Simulation summary

1. Cu(111)/Pt2Al3(11-20) heterointerface (fcc Cu, P-3m1 Pt2Al3), bottom-to-top order, 20:3 surface-cell match, maximum strain 1.1%, 14° twist between close-packed rows of successive crystals: DFT (r2SCAN) (remark: an idealized interface) net Bader charge per unit area of the lower Cu -2.2 e/nm², net Bader charge per area of the upper Pt2Al3 2.2 e/nm²
2. thermal ALD of Ir on Ir(211) using IrF6 and H2O, doses: 10 Pa for 2 s then 100 Pa for 10 s, with 5 s purges: a mean-field microkinetic model on RPBE//rev-vdW-DF2 (worse than guessing on published processes) (remark: this model missed its lab check; every site acts as a step edge in the model; saturation is unsure, as dense layers rebuild the surface; etching; that may be false, as this functional puts deposition too far uphill) net areal density of Ir atoms added per cycle at 100 °C -450 atoms/nm², net areal density of Ir atoms added per cycle at 200 °C -480 atoms/nm², net areal density of Ir atoms added per cycle at 300 °C -3600 atoms/nm², net areal density of Ir atoms added per cycle at 400 °C -4400 atoms/nm²
3. surface reaction CH2OH_ads → CHOH_ads + H_ads on single-crystal Cu(111): rev-vdW-DF2 transition-state C–H bond length for the bond being broken 1.69 Å, abs(ν_imag) at the TS, rigid slab 828 cm-1, total net Bader charge of the adsorbed species in the TS geometry -0.29 e, zero-point energy correction to the forward activation energy -0.15 eV
4. thermal ALD of Rh on Rh(211) from [RhCl(PF3)2]2, then O3, then H2, doses: 10 Pa for 2 s then 100 Pa for 10 s then 100 Pa for 10 s, with 5 s purges: a mean-field microkinetic model on RPBE//rev-vdW-DF2 (worse than guessing on published processes) (remark: this model missed its lab check; every site acts as a step edge in the model; unlimited, CVD-like growth from an endless supply of gas) net areal density of Rh atoms added per cycle at 300 °C 7.4 atoms/nm²
5. surface reaction BN(ads) → B(ads) + N(ads) on Al/Ni-terminated NiAl(110): harmonic transition-state theory on RPBE//rev-vdW-DF2 log10 of the forward rate coefficient in s⁻¹ at 200 °C -6.5, log10 of the forward rate coefficient in s⁻¹ at 300 °C -3.0, log10 of the forward rate coefficient in s⁻¹ at 400 °C -0.6, log10 of the reverse rate coefficient in s⁻¹ per surface site at 300 °C, for unit coverages of the reacting species 4.1
6. α-cristobalite SiO2(101) with 4.9 single silanols per nm², reaction O-Hf(NEt2)3* → O-Hf(NEt2)(NEtCHMe)* + HNEt2 (hydrogen transfer between ligands; following O-H* + Hf(NEt2)4 → O-Hf(NEt2)3* + HNEt2; the grafted Hf is bonded to one O and one OH of the surface), 1.63 nm² cell: HSE06-D3(BJ)//r2SCAN+rVV10 (remark: not checked against measurements) reaction energy to the separated products at the best site found 2.25 eV
7. the 180° domain wall on (100) in polar orthorhombic (Pca21) HfO2, with the tetragonal pattern kept and the polar layers shifted by half a cell, strained across the polar axis by -3% along a and 0% along b: DFT (r2SCAN) (remark: not checked against measurements) DW energy 517.3 mJ/m², barrier for the whole wall to move one step, with oxygen staying in its cation tetrahedron 4.2 mJ/m², change in polarization across the wall, with oxygen staying in its cation tetrahedron 113.8 μC cm⁻²
8. MgO with a hydroxylated (111) face carrying bridging OH at an areal density of 13.1 nm⁻², surface O atom (bonded to 3 Mg, and to Mg of the adsorbate; 0.1 Å above the adsorbate-free surface's top heavy atom; one of 2 alike) beside the adsorbed product of the step O-H* + O-Mg(C5H5)* → (O)2Mg* + CpH (earlier: MgCp2 binds at O-H and loses Cp as CpH), θ = 1.09 nm⁻²: r2SCAN+rVV10 (remark: the product may have lower forms) min. O-Mg bond distance 2.00 Å, largest bonded O–Mg distance 2.06 Å, surface–adsorbate O–Mg bond length 1.85 Å
9. otherwise H-covered Si(001)-2×1 with rebonded SB steps, reaction Si2H5* + H* → SiH2* + SiH4(g) (elimination from an adsorbed fragment; the group's SiH3 leaves with the other site's H) at two neighbouring rebonded atoms at a step's foot (Si-Si2H5 and Si-H), 4.73 nm² cell: rev-vdW-DF2//r2SCAN+rVV10 (remark: not checked against measurements) reaction energy to the separated products 1.17 eV, reaction energy ΔE before by-product desorption, products adsorbed 0.93 eV, E_des (product) 0.24 eV
10. ruthenium (P63/mmc, hexagonal), intrinsic I1 fault on the (0001) plane: RPBE on r2SCAN geometries (remark: not checked against measurements) fault energy per unit area 311 mJ/m²
11. elementary step CH3NH* → CH3* + NH* on NiSi(111) with mixed Ni/Si termination: RPBE//rev-vdW-DF2 forward activation barrier from the adsorbed reactant 2.12 eV
12. Ti2Sn3 (Cmce), r2SCAN structure, axes a < c < b: r2SCAN with spin–orbit coupling Sharvin conductance per unit area through the (001) plane 0.254 ×10¹⁵ S/m², Sharvin conductance per unit area through the (100) plane 0.218 ×10¹⁵ S/m², Sharvin conductance per unit area through the (010) plane 0.154 ×10¹⁵ S/m², Sharvin conductance per unit area through the (110) plane 0.214 ×10¹⁵ S/m², Sharvin conductance per unit area through the (101) plane 0.238 ×10¹⁵ S/m², Sharvin conductance per unit area through the (011) plane 0.251 ×10¹⁵ S/m²
13. phosphorus-doped 3C-SiC (F-43m) with [P_C] = 7.6×10²⁰ cm⁻³ (1.56% of that sublattice), regularly spaced neutral dopants, constrained to the pristine r2SCAN cell, no SO coupling: TASK on r2SCAN geometries (remark: not checked against measurements) relative band velocity at EF (doped/undoped, with the dopant-array band-folding correction) 1, fraction of spectral weight remaining in the unfolded band at the Fermi surface (FS) 95 %, proportion of the band's wavefunction weight on P sites at E = EF 2.0 %, fraction of the band on the replaced host atom prior to doping, at the Fermi surface 0.4 %
14. Cl substituting for Sc at the Σ5 (310)[001] symmetric tilt grain boundary in L12 Al3Sc, substituting on the most open Sc site, one solute atom per 1.06 nm²: DFT (r2SCAN) (remark: not checked against measurements; the solute relaxes over 1 Å off that site) impurity segregation energy with respect to a substitutional lattice site in bulk Al3Sc (negative if bound) -1.81 eV
15. short-circuited Mo(110)/Hf0.5Zr0.5O2(001)/Mo(110) capacitor with a polar Pca2_1 film, 8 cation planes thick, ordered alloy, bcc Mo strained to fit the film, abrupt single-domain model, polarization counted from cubic fluorite, with Al in place of all the outermost cations and 1/2 O removed for each outermost cation at its top interface, at the top electrode: RPBE on r2SCAN+rVV10 geometries (remark: the same calculation in r2SCAN+rVV10 missed its lab check; includes any change in the interface's bonding) n-type Schottky barrier for P away from the electrode relative to P toward it 1.64 eV
16. the gas-phase reaction CH3CH(CH3)CHC(CH3)CH3 → CH3C(CH3)CHC(CH3)CH3 + H: RPBE//PBE0-D3(BJ) (remark: not checked against measurements) ΔH_298K of reaction 318.7 kJ mol⁻¹
17. melt-quenched amorphous InGaZnO4 (quench rate 270 K/ps), O atom (bonded to 2 In and 2 Zn; to 3 In and 1 Zn without the defect; 3.96 Å from the defect) at an O vacancy holding two H (charge 0; as two H on metals; the missing O was bonded to 2 In and 1 Ga; nearest metals Ga at 1.8 Å, In at 2.3 Å, Zn at 2.8 Å, In at 2.9 Å and Zn at 3.5 Å): LAK on r2SCAN geometries (remark: such values missed their lab check; a learned potential made the glass; includes a lasting rearrangement of the glass) ¹⁷O quadrupolar coupling constant C_Q -2.86 MHz
18. all-amorphous HfO2-on-In3GaZn2O8 stack, O atom (bonded to 2 Hf at 2.01 to 2.04 Å and 1 Zn at 2.08 Å; 4.9 Å from the defect's centre; 1.4 Å into the amorphous HfO2 from the interface) at an O vacancy (charge 0; 4.4 Å into the amorphous HfO2 from the interface) in a stack: r2SCAN ΔSCF on HSE06 geometries (remark: atoms' shifts narrowly missed their lab check; one small model of the interface) O 1s core-level shift relative to the same atom in the defect-free structure 0.04 eV
19. gas-phase negative ion formation via e⁻ + ScI2(OH) → ScI(OH) + I⁻: ωB97M-V//ωB97X-D3(BJ) (remark: not checked against measurements) minimum energy thermochemically required for the reaction at 0 K 0.69 eV
20. single gas-phase pair of neutral Ar and Rh atoms, lowest electronic state found, classical scattering, repulsive part of the potential, Rh projectile on a stationary Ar target, lab-frame energy: scalar-relativistic r2SCAN (remark: not checked against measurements) cross-section for nuclear stopping at an energy of 358 eV 553 eV Å², cross-section for nuclear stopping at an energy of 1073 eV 1030 eV Å², cross-section for nuclear stopping at an energy of 3576 eV 1850 eV Å², cross-section for nuclear stopping at an energy of 10728 eV 2720 eV Å²
21. the gas-phase ion-pair formation e⁻ + BCl3(NH3) → BCl2(NH3)⁺ + Cl⁻ + e⁻: ωB97M-V//ωB97X-D3(BJ) (remark: not checked against measurements) minimum energy thermochemically required for the reaction at 0 K 6.94 eV
22. supported Cu_2 cluster on surface-fluorinated α-Al2O3(0001) carrying 15.3 bridge-bonded F atoms/nm², lowest-energy structure found, unreacted with the surface: rev-vdW-DF2 (remark: the same calculation in r2SCAN+rVV10 missed its lab check) energy released per atom when isolated adatoms aggregate into the cluster (positive if exothermic) 1.12 eV, dissociation energy for loss of one atom as an isolated adatom 2.23 eV, energy per atom relative to the bulk metal 2.38 eV, cluster binding energy per atom with respect to atoms in vacuum (> 0 if bound) 1.22 eV
23. wurtzite beryllium oxide (P63mc, hexagonal), interstitial Zn (Zn_i): DFT (r2SCAN) (remark: the spin is unsure; a lower state may be missing) unpaired-spin count for q = 0 0.0, unpaired-spin count for q = -2 0.0, unpaired-spin count for q = -3 1, unpaired-spin count for q = -4 0.0, on-site magnetic moment of Zn in the -3 charge state, integrated over the PAW sphere 0.06 μ_B
24. rutile TiO2 with 2 Al for Ti and 1 O vacancy in 8 formula units, lowest arrangement found, (100) film at +1% biaxial strain, space group P1, the ideal rutile cell's axes: PBEsol on r2SCAN+rVV10 geometries (remark: not checked against measurements) ⟨Z*aa⟩ of Al 3.42 e, ⟨Z*bb⟩ of Al 3.49 e, site-averaged BEC of Al along c 3.51 e, ⟨Z*aa⟩ of Ti 5.11 e, ⟨Z*bb⟩ of Ti 5.25 e, site-averaged BEC of Ti along c 6.35 e
25. [Ru(NO3)(OH)(H2O)4](aq), octahedral, singlet, ligand bound by 1 O; ligand, in any protonation state: nitrate: B3LYP-D4/C-PCM with no outer waters r(O–H) for the most positive H 0.972 Å, zero-point vibrational energy 339.1 kJ mol⁻¹, co-ordination number of the ruthenium centre 6
26. La-doped rocksalt Al0.83Sc0.17N with 2.08% of the cation sites substituted, stress-free, Al39Sc8LaN48 SQS supercell, one configuration: HSE06 on r2SCAN+rVV10 geometries (remark: not checked against measurements) valence band offset relative to the wurtzite phase (anion-aligned) 1.32 eV, ΔEc relative to wurtzite (anion-aligned) -0.59 eV
27. tetragonal P42/nmc ZrO2 with Cr substituting 12.5% of the cation sites and charge-compensating vacancies on 3.12% of the O sites, stress-free, Zr28Cr4O62 SQS supercell, one configuration: hybrid DFT (HSE06) (remark: not checked against measurements; the tetragonal cell is distorted, and is tetragonal only on average) shortest pseudocubic lattice parameter 5.059 Å, intermediate pseudo-cubic cell parameter 5.095 Å, largest pseudocubic lattice parameter 5.125 Å
28. the reaction MoF6(g) + 3/2 N2H4(g) → Mo(s) + 3/2 N2(g) + 6 HF(g): ωB97M-V with measured sublimation enthalpies (remark: this method missed its lab check) ΔH(298 K) of reaction -1.75 eV
29. amorphous Ga2O3, O atom (bonded to 3 Ga at 1.84 to 1.99 Å), defect-free quenched configuration #1: DFT (r2SCAN) (remark: such values missed their lab check; a learned potential made the glass; the sign means little, as η is near 1) ¹⁷O quadrupolar coupling constant C_Q -2.85 MHz, EFG asymmetry parameter η 0.99
30. NiSi2, B step (close-packed, with a triangular microfacet) on the (111) surface, fluorite structure, unreconstructed, terrace ending in a whole Si-Ni-Si layer, one layer high, from the vicinal (553) surface with terraces 14.3 Å wide, lowest-energy edge termination in PBEsol at midway chemical potentials, whose least coordinated atom is Ni with 6 neighbours, stoichiometric, mean over the Si atoms with 6 neighbours within 2.80 Å: DFT (PBEsol) displacement Δz from the ideal bulk site along the outward normal of the vicinal surface -0.13 Å, average relative bond-length change Δd/d_bulk -1.8 %
31. third intermediate in the aqueous cleavage of the Si-N bond of SiF3-NHSi(OH)3 (a cluster model of silicon nitride) by HF2⁻, 3 further explicit waters, etchant at 1 mol/L, associative path; at this point: adduct: B3LYP-D4/C-PCM Si–N distance to the leaving group 1.972 Å, interatomic distance between Si and O in the new bond 1.863 Å, angle of the new bond relative to the bond to the leaving group 89 degrees
32. the reaction SiH3CH3* → CH3* + SiH3* on Si-terminated tetragonal MoSi2(112): rev-vdW-DF2 (remark: this method missed its lab check; the surface itself rearranges) forward activation barrier from the adsorbed reactant 1.24 eV, transition-state energy referenced to the vapor-phase reactant 0.93 eV